* Hf2WTiTe8 (C2/m): r2SCAN+rVV10 density of states within about 0.4 eV of the Fermi level 0.507 states/eV per atom